Calculated properties

LAK on r2SCAN geometries gives an O atom (neighbours Ga at 1.87 Å (which has 4 O), Ga at 1.89 Å (5 O), Ga at 2.07 Å (5 O); 4.46 Å from the defect) at an O vacancy holding one H (charge 0; as H on metal; the missing O was bonded to 3 Ga; nearest metals Ga at 1.5 Å, Ga at 2.9 Å, Ga at 3.1 Å, Ga at 3.2 Å and Ga at 3.3 Å) in amorphous Ga-Zn oxide (Ga:Zn = 5:1) (remark: not checked against measurements; a learned potential made the glass; this form is never the stable one in HSE06) a ¹⁷O isotropic hyperfine coupling constant of -78.0 MHz, a principal value of A(¹⁷O) with the smallest magnitude of -65.0 MHz, a ¹⁷O hyperfine tensor eigenvalue of second-largest magnitude of -66.0 MHz and a principal ¹⁷O HFCC (largest in magnitude) of -104 MHz.